Simulation summary

RPBE//rev-vdW-DF2 gives CHCHCHCHCCH* dissociation to CHCCHCHCHC* + H* on the TiN(100) surface exposing both N and Ti (remark: not checked against measurements) a reaction energy for separately adsorbed reactants and products of 0.92 eV.
BEEF-vdW on rescaled rev-vdW-DF2 geometries gives the outward B diffusion step at the CoSi2(110) surface terminated by Co and Si (1.2 B atoms/nm², from its most stable site up to 2.15 Å deep to that on the surface) (remark: not checked against measurements; a host atom moved far off its site) an overall electronic energy barrier (w/o ZPVE) of 0.34 eV.
PBEsol on HSE06 geometries gives C on Si's site next to C on Si's site in 3C-SiC (F-43m) (3C polytype, charge +1, spin 1/2, about Cs symmetry, nucleus: C with 4 C at 1.57 to 1.67 Å, part of the defect, 1.57 Å from the atom with the most spin) a carbon-13 contact hyperfine coupling of -17.4 MHz, an axial component b of the carbon-13 hyperfine tensor (A∥ = a + 2b) of 0.86 MHz and a local spin population from Voronoi analysis of 0.001 electrons.
DD-RSH-CAM gives beryllium on the lithium site in ferroelectric LiTaO3 (remark: a further charge may be stable; this method missed its lab check) a maximum stable charge state, q_max of 1 e and a lowest stable charge state of 0.00 e.
LAK on r2SCAN geometries predicts that a-Ga-Zn-O (cation ratio Ga:Zn = 2:1) (defect-free) (remark: such values missed their lab check; a learned potential made the glass) has an average magnitude of the ¹⁷O quadrupole coupling constant C_Q (mean of 8 melt-quenched structures) of 4.46 MHz, a mean absolute C_Q(¹⁷O), min. of 8 quenched samples of 4.33 MHz, an average magnitude of the ¹⁷O quadrupole coupling constant C_Q, highest of 8 melt-quenched structures of 4.57 MHz, a 1σ configurational spread of the mean ¹⁷O quadrupole coupling magnitude C_Q among 8 quenched configurations of 0.07 MHz, a mean size of the quadrupole coupling C_Q of ⁶⁷Zn, mean over 8 quenched samples of 24.0 MHz and a lowest average absolute ⁶⁷Zn quadrupole coupling constant C_Q of 8 quenched models of 20.0 MHz.
r²SCAN gives yttrium on the lanthanum site complexed with aluminum on the lanthanum site in hexagonal La2O3 (charge 0) (remark: such values missed their lab check) an O 1s binding energy shift relative to defect-free bulk in the initial-state approximation (single atom 1.3 Å from the defect centre) of 0.17 eV, an O 1s binding energy shift relative to defect-free bulk in the initial-state approximation (single atom 1.5 Å from the defect centre) of 0.07 eV, an O 1s binding-energy shift from the defect-free crystal in the initial-state approximation (average of 2 atoms 2.8 Å from the defect center) of 0.04 eV, an O 1s binding-energy shift from the defect-free crystal in the initial-state approximation (average of 2 atoms 2.9 Å from the defect center) of 0.12 eV, an O 1s binding energy shift relative to defect-free bulk in the initial-state approximation (single atom 3.2 Å from the defect centre) of -0.01 eV and an O 1s binding energy shift relative to defect-free bulk in the initial-state approximation (single atom 3.3 Å from the defect centre) of 0.02 eV.
r2SCAN on PBEsol geometries gives antisite disorder in Al3Zr (Pm-3m) (long-range order parameter 0.00, where 1 is ordered and 0 random) (remark: the lattice partly rebuilt itself on relaxing; a cell changed shape, which a film might not allow) an approx. Zr share of PDOS(E_F) of 73 % and an approx. Al share of PDOS(E_F) of 27 %.
rev-vdW-DF2 gives SiH3 adsorbed on Ru(10-15) with an O precoverage of 8.9 nm⁻² (1.35 nm² cell) (remark: the layer rearranges into a higher form than its reference, and a lower one may exist; the search may have missed a lower arrangement of the layer) a shortest Si-Ru distance (adsorbate Si, surface Ru) of 2.43 Å, a shortest H-Ru distance (adsorbate H, surface Ru) of 1.71 Å and a longest Si–H bond in the adsorbed species of 1.74 Å.
RPBE on r2SCAN geometries gives substitutional La on the Ta site in amorphous Ta40W35Si25 (mean over sites) (remark: not checked against measurements; a learned potential made the glass; only 2 sites gave a value) an E_sub with μ_La and μ_Ta set to the bulk elements of 2.89 eV.
PBEsol ΔSCF on r2SCAN+rVV10 geometries gives a surface Al atom (bonded to 7 Al, and to O of the adsorbate; 0.3 Å above the adsorbate-free surface's top heavy atom) beside intact adsorbed RuO4 on adsorbate-free Al(111) (coverage 0.91 per nm²) (remark: its lab check passed, but had no case like this; at best metastable, as a reacted form is lower) an Al 2p3/2 core-level binding energy relative to E_F (calibrated against one experimental peak) of 72.77 eV and a XPS chemical shift of Al 2p3/2 from the substrate component of 0.13 eV.
r²SCAN gives zinc on the aluminum site complexed with hafnium on the aluminum site in corundum (Al2O3) (charge 0) an O Bader charge averaged over 3 atoms located 1.6 Å from the center of the defect of -1.53 e, an O Bader charge averaged over 3 atoms located 2.7 Å from the center of the defect of -1.58 e, an Al Bader charge averaged over 3 atoms located 2.8 Å from the center of the defect of 2.52 e, an O Bader charge averaged over 3 atoms located 3.0 Å from the center of the defect of -1.57 e, an Al Bader charge averaged over 2 atoms located 3.0 Å from the center of the defect of 2.52 e and an O Bader charge averaged over 2 atoms located 4.6 Å from the center of the defect of -1.68 e.
r2SCAN on PBEsol geometries gives a random distribution of W on the Ta sublattice of Ta (Im-3m, cubic) (25.0 per 100 lattice sites) an approx. Ta share of PDOS(E_F) of 82 % and an approx. W share of PDOS(E_F) of 18 %.
r2SCAN molecular dynamics predicts that the recoil ejection of HfF2 from the surface of initially bare monoclinic HfO2(-111), then modified (O replaced by 2 F: 0.8 per nm²) (kick along the outward normal to the group HfF2 as a whole with ligands that it shared with its neighbours, which has 5 Hf-O and 3 F-Hf bonds to the surface and whose Hf lies 1.23 Å below the highest atom, 1.31 nm² cell at 0 K, one trajectory after a recoil of 21.24 eV, the departing fragment being the kicked atoms with any ligands that hung on them, less any that have broken away) has a Δz(t = 13.52 fs) of the outgoing fragment of 0.57 Å, a Δz(t = 26.99 fs) of the outgoing fragment of 1.08 Å, a Δz(t = 41.92 fs) of the outgoing fragment of 1.57 Å, a Δz(t = 57.28 fs) of the outgoing fragment of 2.02 Å, a Δz(t = 76 fs) of the outgoing fragment of 2.51 Å and a Δz(t = 100.72 fs) of the outgoing fragment of 3.01 Å.
LC-ωPBE-D3(BJ)/SMD//B3LYP-D4 with no outer waters gives the aqueous conversion of [Hg(C2H4NO2)2(H2O)2] (distorted octahedral, singlet, ligand bound by 2 amine N and 2 carboxyl O) to [Hg(C2H4NO2)2] (seesaw, singlet, ligand bound by 2 amine N and 2 carboxyl O) (balanced by liquid water; ligand, in any protonation state: glycinate) (remark: not checked against measurements) a standard Gibbs energy change at 25 °C of -21.9 kJ mol⁻¹.
HISS predicts that an O vacancy with 2 added H near the interface of Al2O3 on Ga-terminated GaAs(001) (0.1 Å into the amorphous Al2O3 from interface 1, the upper cation-terminated (001) face of GaAs against Al2O3) (remark: one site in one model; the passivant doesn't stay bonded at the defect; includes a wider rearrangement of the stack; the same calculation in HSE06 missed its lab check) has an ε(+4/+2) − E_VBM, GaAs of 0.52 eV.
r²SCAN gives a Zn atom (neighbours O at 1.96, 2.00 and 2.04 Å; H at 1.59 Å; nearest metal Zn at 2.72 Å; 1.59 Å from the defect) at an O vacancy with one H 3.5 Å away (charge -1; as H on metal; the missing O was bonded to 1 In and 3 Zn; the metals nearest to the vacant site are In at 1.6 Å, Zn at 1.9 Å, Zn at 2.6 Å, Zn at 2.6 Å and Zn at 3.0 Å) in a-In-Zn-O (cation ratio In:Zn = 1:5) (remark: such values missed their lab check; a learned potential made the glass; metals trap two of the electrons, and in HSE06 such forms are almost never as stable as charge +1; includes a lasting rearrangement of the glass) an electric quadrupole interaction constant C_Q(⁶⁷Zn) of 23.9 MHz and an asymmetry parameter η of the electric field gradient tensor of 0.75.